1. BiSi2Sr5 in I4/mcm, neutral Si vacancy, 32 atoms/cell: r2SCAN mean density of states in a window of roughly ±0.4 eV centred on EF 0.399 states/eV per atom
2. Ti4SnBiN2 in P-6m2, neutral Bi vacancy, 32-atom cell: LDA mean density of states in a window of roughly ±0.4 eV centred on EF 0.637 states/eV per atom
3. rock-salt SSc in Fm-3m, Ta incorporated on the Sc sublattice, substituted fraction x = 1/16: HISS mean density of states in a window of roughly ±0.4 eV centred on EF 0.416 states/eV per atom
4. ZrPd2Sb in P63/mmc, Ge substituting for Sb, 1 in 8: HSE12s mean density of states in a window of roughly ±0.4 eV centred on EF 0.435 states/eV per atom
5. Sb4Zr3 in I4/mmm, Nb incorporated on the Zr sublattice (14-fold site), substituted fraction x = 1/15: PBEsol mean density of states in a window of roughly ±0.4 eV centred on EF 0.543 states/eV per atom
6. NbFe2Pd9 in P4/mmm, neutral Fe-on-Pd antisite (site 2 of 4), 48-atom cell: PBEsol (remark: not the ground state) mean density of states in a window of roughly ±0.4 eV centred on EF 0.821 states/eV per atom, electron spin polarization in an energy window around EF -42.24 %, net spin magnetic moment per cell 37.78 Bohr magnetons, max. atomic spin moment ms 3.404 Bohr magnetons
7. Sc3PdNi2 in P4/mmm, Co substituting for Ni, 1 in 8: LDA mean density of states in a window of roughly ±0.4 eV centred on EF 0.701 states/eV per atom
8. ordered Hf0.6Zr0.2Ti0.2N in R3m, S incorporated on the N sublattice (site 2 of 5), substituted fraction x = 1/20: r2SCAN mean density of states in a window of roughly ±0.4 eV centred on EF 0.328 states/eV per atom